Relaxed structures from a DFT study of the etch step (*NH)(*O)Si(OH)2 + H2O(g) + H2O(g) → (*O)Si(OH)3 + *NH2 + H2O(g) (H2O breaking the Si-N back bond, with a second H2O as the proton's relay; once the site has reacted with 1 H2O) on amorphous Si2N2O with 1.7 NH2, 3.4 OH and 3.4 NH per nm²

They can include metastable forms, forms that only their symmetry keeps from distorting, and reference structures, such as a clean host or a free molecule. Many lattices were held, and may come from another functional. Learned potentials proposed many of the starting structures, and made any amorphous part.

A slab (26 H, 38 N, 19 O and 35 Si atoms), relaxed in r2SCAN+rVV10 with the first 43 atoms held:
118
Lattice="10.922 0 0 0.0679 10.7905 0 0 0 27.5" pbc="T T F"
H 0.708 9.594 6
H 10.115 7.177 6.79
N 0.896 10.101 6.853
H 7.609 5.787 6.981
H 4.85 7.588 7.139
H 3.106 3.447 7.18
H 0.412 4.178 7.151
H 6.426 8.573 7.28
H 3.903 5.499 7.486
H 7.761 3.693 7.649
O 9.733 1.228 7.785
H 4.053 0.94 7.923
N 7.094 8.241 7.956
Si 10.594 10.637 7.956
N 2.712 3.195 8.079
Si 4.576 6.609 8.206
Si 7.427 6.565 8.23
Si 10.137 7.73 8.165
N 9.49 9.339 8.226
N 7.232 0.273 8.261
Si 1.631 9.395 8.302
H 3.095 9.39 8.338
N 7.762 3.069 8.437
Si 1.142 3.917 8.402
H 6.286 0.528 8.525
Si 8.35 1.501 8.583
N 0.922 7.84 8.628
Si 3.59 1.934 8.909
Si 7.85 9.495 8.861
N 6.018 6.035 9.082
N 8.939 6.819 9.06
N 0.775 10.541 9.269
N 3.588 7.161 9.469
O 0.424 2.97 9.571
N 1.164 5.246 9.554
Si 1.85 6.815 9.665
O 4.874 2.335 9.835
O 2.588 1.441 10.069
Si 8.107 3.356 10.133
N 8.503 1.684 10.305
N 9.365 4.446 10.44
Si 9.002 6.091 10.548
Si 0.161 4.258 10.594
Si 1.465 0.427 10.614
N 7.658 9.669 10.611
Si 6.156 5.461 10.715
N 6.691 3.832 10.951
Si 3.834 7.159 11.189
Si 7.776 0.544 11.263
Si 5.571 2.571 11.285
N 7.503 6.336 11.342
O 10.33 6.599 11.312
O 2.443 10.005 11.271
N 2.1 7.233 11.351
O 4.788 5.869 11.485
N 0.453 1.014 11.913
N 6.282 1.126 11.977
O 4.408 8.343 12.148
Si 1.804 8.75 12.079
N 0.139 9.078 12.129
O 4.578 3.371 12.258
Si 7.964 9.22 12.313
N 0.378 4.003 12.352
N 8.811 10.73 12.538
Si 10.414 7.609 12.598
Si 10.473 10.593 12.716
Si 0.837 2.408 12.878
Si 7.935 6.447 12.983
N 8.808 7.917 12.971
N 2.454 2.288 13.326
Si 5.915 0.186 13.442
N 6.628 9.346 13.395
Si 3.709 3.4 13.596
Si 10.619 5.033 13.701
N 8.876 5.178 13.674
N 0.338 6.668 13.746
N 2.332 8.602 13.72
Si 3.993 8.977 13.651
N 4.293 10.69 13.682
O 3.384 4.883 14.144
N 6.778 6.473 14.216
O 0.017 2.126 14.284
Si 3.257 1.143 14.365
O 10.692 10.451 14.358
O 6.598 0.96 14.734
Si 6.446 8.117 14.682
N 4.401 2.396 14.811
O 6.849 3.646 14.764
Si 1.439 7.55 14.776
Si 7.612 5.076 14.913
N 4.798 8.316 14.995
Si 0.371 0.852 15.237
Si 6.01 2.37 15.33
N 0.065 4.477 15.31
N 2.055 0.59 15.449
H 4.285 7.632 15.543
H 10.86 9 15.511
H 10.422 3.676 15.568
Si 3.238 5.147 15.772
N 2.439 6.651 15.838
H 10.71 5.236 15.932
O 0.585 8.392 15.901
O 7.451 8.421 15.944
H 2.315 10.507 15.932
H 1.499 3.989 16.118
H 7.584 9.355 16.14
O 2.412 3.967 16.519
O 4.69 5.275 16.505
N 8.112 5.271 16.526
O 10.517 0.963 16.662
H 8.281 6.233 16.802
H 2.218 6.93 16.79
H 5.042 4.455 16.89
N 6.064 2.51 17.045
H 7.536 4.821 17.225
H 0.15 1.18 17.415
H 6.963 2.392 17.499
H 5.368 1.978 17.553

A slab (30 H, 38 N, 21 O and 35 Si atoms), relaxed in r2SCAN+rVV10 with the first 43 atoms held:
124
Lattice="10.922 0 0 0.0679 10.7905 0 0 0 27.5" pbc="T T F"
H 0.708 9.594 6
H 10.115 7.177 6.79
N 0.896 10.101 6.853
H 7.609 5.787 6.981
H 4.85 7.588 7.139
H 3.106 3.447 7.18
H 0.412 4.178 7.151
H 6.426 8.573 7.28
H 3.903 5.499 7.486
H 7.761 3.693 7.649
O 9.733 1.228 7.785
H 4.053 0.94 7.923
N 7.094 8.241 7.956
Si 10.594 10.637 7.956
N 2.712 3.195 8.079
Si 4.576 6.609 8.206
Si 7.427 6.565 8.23
Si 10.137 7.73 8.165
N 9.49 9.339 8.226
N 7.232 0.273 8.261
Si 1.631 9.395 8.302
H 3.095 9.39 8.338
N 7.762 3.069 8.437
Si 1.142 3.917 8.402
H 6.286 0.528 8.525
Si 8.35 1.501 8.583
N 0.922 7.84 8.628
Si 3.59 1.934 8.909
Si 7.85 9.495 8.861
N 6.018 6.035 9.082
N 8.939 6.819 9.06
N 0.775 10.541 9.269
N 3.588 7.161 9.469
O 0.424 2.97 9.571
N 1.164 5.246 9.554
Si 1.85 6.815 9.665
O 4.874 2.335 9.835
O 2.588 1.441 10.069
Si 8.107 3.356 10.133
N 8.503 1.684 10.305
N 9.365 4.446 10.44
Si 9.002 6.091 10.548
Si 0.161 4.258 10.594
Si 1.465 0.428 10.615
N 7.66 9.674 10.614
Si 6.158 5.462 10.715
N 6.693 3.834 10.949
Si 3.834 7.159 11.188
Si 7.78 0.55 11.271
Si 5.574 2.573 11.281
N 7.502 6.341 11.343
O 10.328 6.606 11.31
O 2.442 10.004 11.277
N 2.1 7.231 11.35
O 4.793 5.875 11.489
N 0.455 1.017 11.912
N 6.282 1.131 11.984
Si 1.799 8.746 12.077
N 0.137 9.08 12.134
O 4.566 3.382 12.225
O 4.411 8.341 12.151
Si 7.965 9.227 12.315
N 0.376 4.006 12.353
N 8.817 10.733 12.547
Si 10.404 7.614 12.597
Si 10.481 10.6 12.726
Si 0.846 2.411 12.878
Si 7.928 6.452 12.987
N 8.8 7.922 12.972
N 2.466 2.283 13.316
N 6.629 9.358 13.399
Si 5.917 0.199 13.455
Si 3.732 3.39 13.58
Si 3.986 8.978 13.646
Si 10.596 5.028 13.701
N 8.856 5.176 13.668
N 2.332 8.584 13.717
N 4.297 10.682 13.719
N 0.314 6.67 13.75
O 3.426 4.875 14.135
N 6.781 6.499 14.234
O 0.015 2.126 14.274
Si 3.268 1.161 14.388
O 10.734 10.455 14.365
O 6.618 0.953 14.745
O 6.796 3.671 14.712
Si 6.455 8.142 14.684
N 4.432 2.395 14.788
Si 1.433 7.528 14.765
Si 7.584 5.074 14.917
N 4.778 8.288 15.005
Si 0.387 0.872 15.251
Si 6.04 2.369 15.346
N 0.034 4.47 15.312
H 4.344 7.434 15.348
N 2.065 0.68 15.493
H 10.396 3.658 15.548
H 10.965 9.068 15.541
Si 3.239 5.111 15.756
N 2.386 6.591 15.825
H 10.637 5.216 15.93
O 0.64 8.404 15.923
O 7.421 8.476 15.964
H 1.48 3.991 16.106
H 7.628 9.408 16.095
H 2.356 0.07 16.256
O 4.71 5.236 16.447
O 2.399 3.941 16.495
N 8.081 5.234 16.526
H 3.81 9.077 16.501
O 10.512 0.932 16.666
H 2.092 6.785 16.778
H 8.107 6.163 16.926
N 6.284 2.376 17.035
H 2.342 8.968 16.967
H 7.733 4.543 17.178
H 4.729 5.826 17.23
O 3.219 9.268 17.266
H 0.079 1.294 17.409
H 6.342 1.485 17.507
H 5.666 2.998 17.543
H 3.982 7.914 18.164
O 4.437 7.087 18.44
H 4.355 7.034 19.395

A slab (30 H, 38 N, 21 O and 35 Si atoms), relaxed in r2SCAN+rVV10 with the first 43 atoms held:
124
Lattice="10.922 0 0 0.0679 10.7905 0 0 0 27.5" pbc="T T F"
H 0.708 9.594 6
H 10.115 7.177 6.79
N 0.896 10.101 6.853
H 7.609 5.787 6.981
H 4.85 7.588 7.139
H 3.106 3.447 7.18
H 0.412 4.178 7.151
H 6.426 8.573 7.28
H 3.903 5.499 7.486
H 7.761 3.693 7.649
O 9.733 1.228 7.785
H 4.053 0.94 7.923
N 7.094 8.241 7.956
Si 10.594 10.637 7.956
N 2.712 3.195 8.079
Si 4.576 6.609 8.206
Si 7.427 6.565 8.23
Si 10.137 7.73 8.165
N 9.49 9.339 8.226
N 7.232 0.273 8.261
Si 1.631 9.395 8.302
H 3.095 9.39 8.338
N 7.762 3.069 8.437
Si 1.142 3.917 8.402
H 6.286 0.528 8.525
Si 8.35 1.501 8.583
N 0.922 7.84 8.628
Si 3.59 1.934 8.909
Si 7.85 9.495 8.861
N 6.018 6.035 9.082
N 8.939 6.819 9.06
N 0.775 10.541 9.269
N 3.588 7.161 9.469
O 0.424 2.97 9.571
N 1.164 5.246 9.554
Si 1.85 6.815 9.665
O 4.874 2.335 9.835
O 2.588 1.441 10.069
Si 8.107 3.356 10.133
N 8.503 1.684 10.305
N 9.365 4.446 10.44
Si 9.002 6.091 10.548
Si 0.161 4.258 10.594
Si 1.469 0.427 10.614
N 7.657 9.672 10.607
Si 6.159 5.462 10.716
N 6.685 3.833 10.952
Si 3.836 7.158 11.182
Si 7.766 0.553 11.266
Si 5.543 2.592 11.314
N 7.506 6.346 11.336
O 10.344 6.606 11.283
N 2.102 7.232 11.349
O 2.456 10.008 11.273
O 4.795 5.878 11.492
N 0.477 1.015 11.923
N 6.267 1.127 11.985
O 4.399 8.357 12.13
Si 1.817 8.751 12.071
N 0.155 9.083 12.139
O 4.586 3.402 12.326
N 0.403 3.985 12.343
Si 7.984 9.22 12.295
N 8.823 10.732 12.526
Si 10.425 7.607 12.569
Si 10.484 10.606 12.721
Si 0.893 2.401 12.89
Si 7.965 6.441 12.969
N 8.828 7.918 12.954
N 2.504 2.275 13.362
N 6.651 9.336 13.377
Si 5.938 0.176 13.454
N 8.889 5.156 13.625
Si 4.003 8.948 13.649
Si 3.727 3.44 13.702
Si 10.62 5.005 13.669
N 0.336 6.642 13.708
N 2.342 8.574 13.721
N 4.33 10.641 13.768
N 6.833 6.472 14.212
O 0.061 2.121 14.291
O 3.321 4.857 14.344
Si 3.302 1.139 14.414
O 10.7 10.464 14.364
O 6.91 3.575 14.649
Si 6.48 8.108 14.644
O 6.661 0.918 14.732
Si 1.376 7.559 14.718
N 4.462 2.367 14.849
Si 7.61 5.022 14.869
N 4.789 8.128 14.929
H 4.52 7.146 14.99
Si 0.405 0.849 15.253
Si 6.086 2.338 15.337
N 0.05 4.478 15.285
H 10.825 9.037 15.441
N 2.082 0.581 15.478
H 10.481 3.622 15.515
O 0.497 8.374 15.833
H 1.538 3.89 15.925
H 10.567 5.186 15.898
O 5.001 5.218 16.031
N 2.296 6.641 15.951
O 7.376 8.492 15.961
H 7.618 9.422 16.032
Si 3.34 5.074 16.123
H 2.365 10.577 16.075
O 2.348 3.817 16.496
N 8.095 5.177 16.486
H 2.809 7.381 16.503
H 1.563 6.421 16.633
O 10.538 0.958 16.67
H 5.341 5.327 16.927
H 8.157 6.1 16.896
N 6.334 2.371 17.032
H 4.445 8.403 16.963
H 7.757 4.476 17.136
H 0.155 1.237 17.416
H 6.952 1.68 17.435
H 5.511 2.478 17.609
O 3.763 8.307 17.649
O 3.511 5.52 17.843
H 3.901 7.422 18.039
H 2.893 5.021 18.383

A slab (30 H, 38 N, 21 O and 35 Si atoms), relaxed in r2SCAN+rVV10 with the first 43 atoms held:
124
Lattice="10.922 0 0 0.0679 10.7905 0 0 0 27.5" pbc="T T F"
H 0.708 9.594 6
H 10.115 7.177 6.79
N 0.896 10.101 6.853
H 7.609 5.787 6.981
H 4.85 7.588 7.139
H 3.106 3.447 7.18
H 0.412 4.178 7.151
H 6.426 8.573 7.28
H 3.903 5.499 7.486
H 7.761 3.693 7.649
O 9.733 1.228 7.785
H 4.053 0.94 7.923
N 7.094 8.241 7.956
Si 10.594 10.637 7.956
N 2.712 3.195 8.079
Si 4.576 6.609 8.206
Si 7.427 6.565 8.23
Si 10.137 7.73 8.165
N 9.49 9.339 8.226
N 7.232 0.273 8.261
Si 1.631 9.395 8.302
H 3.095 9.39 8.338
N 7.762 3.069 8.437
Si 1.142 3.917 8.402
H 6.286 0.528 8.525
Si 8.35 1.501 8.583
N 0.922 7.84 8.628
Si 3.59 1.934 8.909
Si 7.85 9.495 8.861
N 6.018 6.035 9.082
N 8.939 6.819 9.06
N 0.775 10.541 9.269
N 3.588 7.161 9.469
O 0.424 2.97 9.571
N 1.164 5.246 9.554
Si 1.85 6.815 9.665
O 4.874 2.335 9.835
O 2.588 1.441 10.069
Si 8.107 3.356 10.133
N 8.503 1.684 10.305
N 9.365 4.446 10.44
Si 9.002 6.091 10.548
Si 0.161 4.258 10.594
Si 1.47 0.427 10.615
N 7.657 9.675 10.607
Si 6.16 5.463 10.716
N 6.685 3.834 10.951
Si 3.836 7.157 11.181
Si 7.766 0.556 11.268
Si 5.541 2.594 11.314
N 7.505 6.349 11.336
O 10.343 6.606 11.282
N 2.103 7.232 11.35
O 2.456 10.007 11.276
O 4.796 5.879 11.492
N 0.476 1.014 11.922
N 6.268 1.132 11.989
O 4.403 8.355 12.129
Si 1.816 8.75 12.073
N 0.155 9.083 12.14
O 4.577 3.409 12.314
N 0.4 3.983 12.343
Si 7.986 9.222 12.293
N 8.824 10.733 12.527
Si 10.426 7.605 12.57
Si 10.486 10.606 12.722
Si 0.892 2.399 12.892
Si 7.964 6.444 12.969
N 8.828 7.92 12.955
N 2.503 2.276 13.358
N 6.653 9.341 13.377
Si 5.937 0.181 13.458
N 8.884 5.157 13.622
Si 4.003 8.949 13.641
Si 3.726 3.443 13.696
Si 10.615 5.003 13.666
N 0.339 6.638 13.704
N 2.343 8.57 13.724
N 4.33 10.64 13.772
N 6.836 6.482 14.217
O 0.062 2.115 14.292
O 3.332 4.861 14.344
Si 3.299 1.142 14.417
O 10.705 10.461 14.363
O 6.89 3.591 14.648
Si 6.49 8.119 14.645
O 6.662 0.918 14.741
Si 1.371 7.558 14.72
N 4.468 2.366 14.832
Si 7.609 5.028 14.871
N 4.795 8.133 14.928
H 4.534 7.149 15.009
Si 0.414 0.845 15.257
Si 6.087 2.341 15.335
N 0.044 4.476 15.279
H 10.825 9.042 15.43
N 2.086 0.583 15.482
H 10.48 3.619 15.513
O 0.473 8.36 15.826
H 1.536 3.871 15.883
H 10.565 5.184 15.895
O 4.996 5.249 16.048
N 2.295 6.641 15.962
O 7.372 8.526 15.966
H 7.713 9.428 15.961
Si 3.334 5.061 16.133
H 2.402 10.62 16.124
O 2.344 3.783 16.452
N 8.103 5.177 16.484
H 2.798 7.386 16.491
H 4.186 8.829 16.465
O 10.537 0.942 16.669
H 1.567 6.424 16.651
H 5.306 5.411 16.948
H 8.177 6.093 16.905
N 6.356 2.362 17.028
H 7.811 4.456 17.132
O 3.494 9.038 17.143
H 0.148 1.213 17.421
H 6.738 1.525 17.446
H 5.595 2.712 17.596
O 3.466 5.466 17.842
H 3.893 8.864 18.002
H 2.861 4.919 18.349

A slab (30 H, 38 N, 21 O and 35 Si atoms), relaxed in r2SCAN+rVV10 with the first 43 atoms held:
124
Lattice="10.922 0 0 0.0679 10.7905 0 0 0 27.5" pbc="T T F"
H 0.708 9.594 6
H 10.115 7.177 6.79
N 0.896 10.101 6.853
H 7.609 5.787 6.981
H 4.85 7.588 7.139
H 3.106 3.447 7.18
H 0.412 4.178 7.151
H 6.426 8.573 7.28
H 3.903 5.499 7.486
H 7.761 3.693 7.649
O 9.733 1.228 7.785
H 4.053 0.94 7.923
N 7.094 8.241 7.956
Si 10.594 10.637 7.956
N 2.712 3.195 8.079
Si 4.576 6.609 8.206
Si 7.427 6.565 8.23
Si 10.137 7.73 8.165
N 9.49 9.339 8.226
N 7.232 0.273 8.261
Si 1.631 9.395 8.302
H 3.095 9.39 8.338
N 7.762 3.069 8.437
Si 1.142 3.917 8.402
H 6.286 0.528 8.525
Si 8.35 1.501 8.583
N 0.922 7.84 8.628
Si 3.59 1.934 8.909
Si 7.85 9.495 8.861
N 6.018 6.035 9.082
N 8.939 6.819 9.06
N 0.775 10.541 9.269
N 3.588 7.161 9.469
O 0.424 2.97 9.571
N 1.164 5.246 9.554
Si 1.85 6.815 9.665
O 4.874 2.335 9.835
O 2.588 1.441 10.069
Si 8.107 3.356 10.133
N 8.503 1.684 10.305
N 9.365 4.446 10.44
Si 9.002 6.091 10.548
Si 0.161 4.258 10.594
Si 1.471 0.43 10.613
N 7.656 9.652 10.596
Si 6.156 5.456 10.718
N 6.686 3.826 10.947
Si 7.762 0.534 11.245
Si 3.822 7.148 11.18
O 2.446 9.996 11.249
Si 5.566 2.565 11.305
O 10.337 6.615 11.281
N 2.09 7.231 11.349
N 7.508 6.323 11.357
O 4.781 5.861 11.489
N 0.521 1.046 11.947
N 6.255 1.086 11.94
O 4.375 8.344 12.124
Si 1.792 8.757 12.065
N 0.128 9.105 12.116
N 0.442 4.016 12.349
Si 7.969 9.201 12.289
O 4.664 3.362 12.383
N 8.813 10.719 12.505
Si 10.407 7.626 12.561
Si 10.476 10.637 12.697
Si 0.946 2.442 12.921
Si 7.969 6.411 12.996
N 8.808 7.902 12.968
N 6.621 9.286 13.347
Si 5.924 0.142 13.419
N 2.55 2.355 13.473
Si 3.955 8.953 13.623
Si 10.681 5.046 13.69
N 8.933 5.139 13.663
N 0.325 6.698 13.707
N 2.288 8.636 13.718
N 4.304 10.635 13.714
Si 3.913 3.347 13.804
N 6.819 6.396 14.244
O 0.091 2.171 14.311
O 10.667 10.542 14.333
Si 3.311 1.096 14.456
O 6.705 0.863 14.646
O 3.887 4.767 14.626
Si 6.439 8.061 14.631
O 6.964 3.495 14.711
Si 1.282 7.685 14.772
N 4.535 2.22 14.937
Si 7.657 4.953 14.871
N 4.754 8.153 14.901
H 4.328 7.26 15.133
Si 0.403 0.878 15.256
N 0.246 4.536 15.29
H 10.688 9.196 15.336
N 2.067 0.58 15.503
Si 6.184 2.22 15.466
H 10.777 3.643 15.56
H 1.871 5.774 15.809
O 0.318 8.534 15.783
H 10.82 5.246 15.933
N 2.129 6.748 15.918
O 7.35 8.482 15.929
H 7.693 9.382 15.879
H 2.374 10.598 16.133
Si 4.076 4.727 16.288
H 1.991 3.941 16.352
H 4.127 8.969 16.408
N 7.941 5.178 16.544
O 10.52 1.016 16.663
O 5.399 3.861 16.756
H 1.843 7.036 16.85
O 2.756 4.045 16.943
H 8.168 6.11 16.87
N 6.76 1.764 16.999
H 6.154 4.454 16.972
O 4.555 6.132 16.957
H 3.897 6.838 16.966
H 7.318 0.933 17.101
H 8.428 4.461 17.066
O 3.549 9.269 17.152
H 0.134 0.939 17.457
H 4.143 9.712 17.766
H 6.483 2.187 17.865

A slab (30 H, 38 N, 21 O and 35 Si atoms), relaxed in r2SCAN+rVV10 with the first 43 atoms held:
124
Lattice="10.922 0 0 0.0679 10.7905 0 0 0 27.5" pbc="T T F"
H 0.708 9.594 6
H 10.115 7.177 6.79
N 0.896 10.101 6.853
H 7.609 5.787 6.981
H 4.85 7.588 7.139
H 3.106 3.447 7.18
H 0.412 4.178 7.151
H 6.426 8.573 7.28
H 3.903 5.499 7.486
H 7.761 3.693 7.649
O 9.733 1.228 7.785
H 4.053 0.94 7.923
N 7.094 8.241 7.956
Si 10.594 10.637 7.956
N 2.712 3.195 8.079
Si 4.576 6.609 8.206
Si 7.427 6.565 8.23
Si 10.137 7.73 8.165
N 9.49 9.339 8.226
N 7.232 0.273 8.261
Si 1.631 9.395 8.302
H 3.095 9.39 8.338
N 7.762 3.069 8.437
Si 1.142 3.917 8.402
H 6.286 0.528 8.525
Si 8.35 1.501 8.583
N 0.922 7.84 8.628
Si 3.59 1.934 8.909
Si 7.85 9.495 8.861
N 6.018 6.035 9.082
N 8.939 6.819 9.06
N 0.775 10.541 9.269
N 3.588 7.161 9.469
O 0.424 2.97 9.571
N 1.164 5.246 9.554
Si 1.85 6.815 9.665
O 4.874 2.335 9.835
O 2.588 1.441 10.069
Si 8.107 3.356 10.133
N 8.503 1.684 10.305
N 9.365 4.446 10.44
Si 9.002 6.091 10.548
Si 0.161 4.258 10.594
Si 1.465 0.426 10.615
N 7.661 9.668 10.611
Si 6.155 5.461 10.714
N 6.692 3.833 10.95
Si 3.833 7.162 11.19
Si 7.778 0.544 11.264
Si 5.574 2.57 11.283
N 7.502 6.338 11.34
O 10.328 6.599 11.316
O 2.439 10.002 11.272
N 2.099 7.232 11.351
O 4.788 5.871 11.486
N 0.453 1.01 11.916
N 6.283 1.126 11.973
Si 1.802 8.748 12.083
N 0.137 9.078 12.143
O 4.404 8.345 12.151
O 4.588 3.377 12.258
Si 7.966 9.221 12.315
N 0.377 4.001 12.353
N 8.812 10.73 12.54
Si 10.412 7.608 12.604
Si 10.473 10.595 12.731
Si 0.841 2.403 12.877
Si 7.927 6.45 12.98
N 8.805 7.916 12.974
N 2.462 2.285 13.313
Si 5.914 0.187 13.44
N 6.629 9.347 13.395
Si 3.716 3.393 13.592
Si 10.606 5.031 13.688
N 8.866 5.178 13.67
N 0.336 6.659 13.749
N 2.33 8.595 13.722
Si 3.987 8.981 13.656
N 4.294 10.692 13.679
O 3.388 4.876 14.15
N 6.77 6.476 14.213
O 0.022 2.129 14.281
Si 3.262 1.144 14.368
O 10.684 10.461 14.375
O 6.599 0.966 14.725
Si 6.442 8.123 14.68
N 4.401 2.401 14.817
O 6.84 3.655 14.774
Si 1.436 7.546 14.779
Si 7.601 5.082 14.91
N 4.794 8.313 14.994
Si 0.37 0.862 15.256
Si 6.012 2.366 15.341
N 10.931 4.473 15.318
N 2.055 0.623 15.442
H 10.38 3.649 15.536
H 4.28 7.627 15.537
H 10.889 9.022 15.515
Si 3.214 5.123 15.772
N 2.436 6.637 15.841
H 10.581 5.215 15.925
O 0.576 8.374 15.904
O 7.446 8.42 15.947
H 1.352 4.082 15.992
H 7.596 9.353 16.133
H 2.39 10.702 16.116
O 2.278 3.964 16.442
N 8.101 5.304 16.523
O 4.619 5.187 16.586
O 10.574 0.999 16.699
H 8.239 6.278 16.78
H 2.222 6.929 16.79
H 5.002 4.342 16.893
N 6.068 2.505 17.051
H 7.529 4.855 17.227
H 0.27 1.32 17.385
H 5.474 1.824 17.529
H 6.99 2.49 17.473
H 2.057 2.767 17.545
O 4.029 0.456 17.804
H 3.221 0.952 18.052
O 1.79 2.067 18.207
H 4.129 10.477 18.378
H 1.682 2.54 19.038

A slab (30 H, 38 N, 21 O and 35 Si atoms), relaxed in r2SCAN+rVV10 with the first 43 atoms held:
124
Lattice="10.922 0 0 0.0679 10.7905 0 0 0 27.5" pbc="T T F"
H 0.708 9.594 6
H 10.115 7.177 6.79
N 0.896 10.101 6.853
H 7.609 5.787 6.981
H 4.85 7.588 7.139
H 3.106 3.447 7.18
H 0.412 4.178 7.151
H 6.426 8.573 7.28
H 3.903 5.499 7.486
H 7.761 3.693 7.649
O 9.733 1.228 7.785
H 4.053 0.94 7.923
N 7.094 8.241 7.956
Si 10.594 10.637 7.956
N 2.712 3.195 8.079
Si 4.576 6.609 8.206
Si 7.427 6.565 8.23
Si 10.137 7.73 8.165
N 9.49 9.339 8.226
N 7.232 0.273 8.261
Si 1.631 9.395 8.302
H 3.095 9.39 8.338
N 7.762 3.069 8.437
Si 1.142 3.917 8.402
H 6.286 0.528 8.525
Si 8.35 1.501 8.583
N 0.922 7.84 8.628
Si 3.59 1.934 8.909
Si 7.85 9.495 8.861
N 6.018 6.035 9.082
N 8.939 6.819 9.06
N 0.775 10.541 9.269
N 3.588 7.161 9.469
O 0.424 2.97 9.571
N 1.164 5.246 9.554
Si 1.85 6.815 9.665
O 4.874 2.335 9.835
O 2.588 1.441 10.069
Si 8.107 3.356 10.133
N 8.503 1.684 10.305
N 9.365 4.446 10.44
Si 9.002 6.091 10.548
Si 0.161 4.258 10.594
Si 1.468 0.426 10.613
N 7.663 9.665 10.609
Si 6.157 5.461 10.716
N 6.691 3.831 10.95
Si 3.832 7.159 11.19
Si 7.779 0.54 11.261
Si 5.574 2.566 11.283
N 7.504 6.333 11.349
O 10.332 6.602 11.305
O 2.444 10 11.263
N 2.098 7.231 11.351
O 4.788 5.869 11.487
N 0.472 1.019 11.922
N 6.278 1.115 11.963
Si 1.801 8.75 12.074
N 0.136 9.081 12.124
O 4.396 8.344 12.155
O 4.593 3.359 12.272
Si 7.965 9.215 12.311
N 0.386 4.006 12.352
N 8.815 10.727 12.536
Si 10.411 7.611 12.59
Si 10.479 10.6 12.715
Si 0.859 2.417 12.885
Si 7.937 6.438 12.993
N 8.807 7.912 12.971
Si 5.905 0.177 13.426
N 2.47 2.311 13.369
N 6.62 9.336 13.38
Si 3.757 3.396 13.629
Si 10.615 5.033 13.699
N 8.871 5.162 13.679
N 0.33 6.668 13.737
N 2.316 8.612 13.718
Si 3.976 8.982 13.656
N 4.283 10.694 13.69
O 3.466 4.899 14.155
N 6.791 6.478 14.238
O 0.019 2.137 14.28
Si 3.271 1.154 14.404
O 10.706 10.464 14.356
O 6.617 0.933 14.704
Si 6.438 8.122 14.678
N 4.439 2.387 14.847
O 6.827 3.665 14.822
Si 1.413 7.564 14.769
Si 7.612 5.081 14.943
N 4.789 8.317 14.991
Si 0.372 0.87 15.245
N 0.074 4.488 15.317
Si 6.068 2.328 15.372
N 2.05 0.632 15.486
H 10.848 9.022 15.494
H 10.458 3.665 15.56
H 4.282 7.646 15.557
Si 3.27 5.193 15.76
N 2.408 6.661 15.824
H 10.658 5.233 15.928
O 0.549 8.395 15.892
O 7.43 8.451 15.949
H 1.475 4.071 16.077
H 7.513 9.39 16.143
H 2.331 10.636 16.092
O 2.402 4.015 16.488
O 4.707 5.313 16.501
N 8.149 5.317 16.533
O 10.58 1.014 16.697
H 9.618 1.071 16.707
H 2.185 6.936 16.776
H 8.195 6.274 16.861
N 6.432 2.183 17.033
H 7.838 4.688 17.259
H 2.914 2.668 17.444
H 4.777 4.937 17.407
H 6.084 1.34 17.475
H 6.186 2.959 17.638
O 3.277 2.126 18.187
H 2.501 1.75 18.612
H 4.251 3.341 18.825
O 4.914 4.077 18.911
H 4.694 4.557 19.714
